crystal	symmetry	case	functional	remark	result
BiSb$_{3}$S$_{3}$	R-3m, #166	-	rVV10	-	density of states within about 0.4 eV of the Fermi level 0.118 states/eV per atom
BaPdGa	P2$_{1}$/c, #14	-	r2SCAN	-	density of states within about 0.4 eV of the Fermi level 0.595 states/eV per atom
Mn3NP	Cmcm	spins ferromagnetic	OFR2	-	density of states within about 0.4 eV of the Fermi level 0.678 states/eV per atom; spin polarisation near the Fermi level -17.74 %; largest spin moment on one atom 2.526 μB
spinel CuRh2S4	Fd-3m	-	LDA	doubtful: the average over energy may be far from the value at the Fermi level itself, and can even change the other way	density of states within about 0.4 eV of the Fermi level 0.493 states/eV per atom
CrPt$_{2}$Cd	P4/mmm, #123	with the lattice vectors of CrPt$_{2}$Ag	HSE06	-	density of states within about 0.4 eV of the Fermi level 0.449 states/eV per atom; largest spin moment on one atom 3.274 μB
TiPt$_{6}$Ge$_{6}$	P6/mmm, #191	-	r2SCAN+rVV10	doubtful: the average over energy may be far from the value at the Fermi level itself, and can even change the other way	density of states within about 0.4 eV of the Fermi level 0.575 states/eV per atom
Y$_{3}$ZnGa$_{2}$	I4/mmm, #139	+1.5% (001) biaxial strain	r2SCAN	-	density of states within about 0.4 eV of the Fermi level 0.529 states/eV per atom; energy relative to the unstrained cell 2.748 meV/atom; mean in-plane stress, positive in tension 1.453 GPa
Mg$_{2}$Ga	P-62c, #190	under 8 GPa	OFR2	-	density of states within about 0.4 eV of the Fermi level 0.301 states/eV per atom
Fe$_{8}$S$_{4}$TeSe$_{3}$	I4mm, #107	+3.6% [100] uniaxial strain	rev-vdW-DF2	-	density of states within about 0.4 eV of the Fermi level 0.785 states/eV per atom; energy relative to the unstrained cell 5.473 meV/atom; uniaxial stress, positive in tension 3.025 GPa
NbVPd10	C2/m	-	BEEF-vdW	-	density of states within about 0.4 eV of the Fermi level 0.868 states/eV per atom; spin polarisation near the Fermi level 23.76 %; largest spin moment on one atom 1.414 μB
Hf$_{3}$NbO$_{8}$	Cmmm, #65	uniaxial ε_[010] = +4.5%, ε$_{⊥}$ = 0	PBEsol	-	density of states within about 0.4 eV of the Fermi level 0.408 states/eV per atom; energy relative to the unstrained cell 32.40 meV/atom; uniaxial stress, positive in tension 21.48 GPa
Sc$_{6}$PSb$_{5}$	C2/m, #12	with the lattice vectors of Sc$_{6}$PAs$_{5}$	r2SCAN	-	density of states within about 0.4 eV of the Fermi level 0.179 states/eV per atom
La$_{3}$Pt$_{3}$Bi$_{4}$	I-43d, #220	-	r2SCAN	-	density of states within about 0.4 eV of the Fermi level 0.774 states/eV per atom
La$_{3}$TiAl$_{2}$O$_{9}$	P-3m1, #164	under 12 GPa	r2SCAN	-	density of states within about 0.4 eV of the Fermi level 0.234 states/eV per atom; spin polarisation near the Fermi level 78.73 %; largest spin moment on one atom 0.683 μB
Nb$_{4}$Co$_{3}$Ni$_{3}$Cu$_{2}$	Pm, #6	-	HSE06	doubtful: this method may have relaxed the cell to another structure than the given one	density of states within about 0.4 eV of the Fermi level 0.785 states/eV per atom
AlBNSb	P3m1, #156	-	optB86b-vdW	-	density of states within about 0.4 eV of the Fermi level 0.246 states/eV per atom